DFT results

1. reaction HfCp(NH)Cl3* → HfCpCl3* + NH* on Hf/N-terminated HfN(100): optB88-vdW//rev-vdW-DF2 (remark: this method puts whole depositions too far uphill) ΔE$_{rxn}$ (species adsorbed separately) 1.39 eV
2. 4H-SiC (space group P63mc), La on Si's site, 4H polytype, quasi-cubic (k) Si site, neutral, 1 unpaired electron, 1e20 defects/cm³, 300 K, relaxation-time approximation: PBEsol (partly with r²SCAN force constants) + T-matrix and Boltzmann transport (remark: the same calculation in r2SCAN missed its lab check; leaves out scattering by the defect's spin or reorientation; from a small supercell, whose images affect the defect strongly; the force constants are rough; sensitive to a small gap between the defect's levels) frequency at which the cumulative κ$_{L}$ reaches 50% of its total 6.0 THz, phonon mean free path ℓ at which the normalised accumulated κ is 50% 89 nm
3. reaction Cu(P(CH3)3)(Cp)* → Cu(Cp)* + P(CH3)3* on Al-terminated θ-CuAl2(001) precovered with 16.4 H per nm², periodic surface cell of 1.83 square nanometres: rev-vdW-DF2 (remark: this method missed its lab check on clean surfaces' barriers; the surface itself rearranges; the layer rearranges into a higher form than its reference, and a lower one may exist; may include a further rebuilding of the surface) E$_{a}$ from the adsorbed reactant 0.43 eV, E$_{a}$,app (from the gas-phase reactant) -0.48 eV, transition-state energy relative to that on the clean surface, both referenced to the gas phase 0.93 eV
4. clean (10$\bar{1}$0)-oriented GaN surface, N atom (in H3N2; bonded to H and N, and to Ga of the surface) of the adsorbed product of the step N2H4 → NHNH2* + H* (N2H4 dissociates at a bond to H), surface coverage 1.01 nm⁻²: HSE06 ΔSCF on r²SCAN+rVV10 geometries (remark: not checked against measurements; the product may have lower forms) N 1s core-level shift (CLS) from the line of N with bonds to 2 H and to N in gas-phase N$_{2}$H$_{4}$ -2.26 eV